Simulation summary

Within r²SCAN+rVV10, an I4_1/amd HfSiO4 (100)/Immm Sr2PdO3 (101) junction is found to have a work of separation (WoS) of 0.815 J/m², a minimum atom–atom distance between film and substrate of 1.92 Å and an interface dipole of 2.88 eV.

a P-4m2 HgCdTe2 (112) [zincblende (110)]/Fm-3m CeO2 (110) junction, lattice match 2 was studied in r²SCAN+rVV10, where its work of separation (WoS) equals 0.501 J/m², its minimum atom–atom distance between film and substrate equals 2.21 Å and its interface dipole equals 1.67 eV.

a R-3c AlF3 (11-20)/I-42d CdSnAs2 (110) junction was studied in r²SCAN+rVV10, where its work of separation (WoS) equals 0.508 J/m², its minimum atom–atom distance between film and substrate equals 2.13 Å and its interface dipole equals 2.03 eV.

Within r²SCAN+rVV10, R-3c AlF3(11-20) on R-3c TeO3(11-20), fit 2 is found to have a work of separation (WoS) of 2.23 J/m², a minimum atom–atom distance between film and substrate of 1.82 Å and an interface dipole of 1.07 eV.

a Pnma SrTa2O6 (100)/I-42d CuInS2 (110) junction, lattice match 2 was studied in r²SCAN+rVV10, where its work of separation (WoS) equals 0.888 J/m², its minimum atom–atom distance between film and substrate equals 2.15 Å and its interface dipole equals -1.70 eV.

Within r²SCAN+rVV10, a Pm-3m YZn (110)/Pnma SrCO3 (101) junction (remark: this method failed a lab check: work of separation) is found to have a work of separation (WoS) of 0.797 J/m².

Within r²SCAN+rVV10, a Pm-3m Ca3BiN (100)/P6_3/mmc BaNiO3 (11-20) junction is found to have a work of separation (WoS) of 1.71 J/m², a minimum atom–atom distance between film and substrate of 1.38 Å and an interface dipole of -2.02 eV.

Within r²SCAN+rVV10, a Cmcm TiSi2 (010)/P-3m1 Ge2As2Te5 (0001) junction, lattice match 2 (remark: this method failed a lab check: work of separation) is found to have a work of separation (WoS) of 1.25 J/m².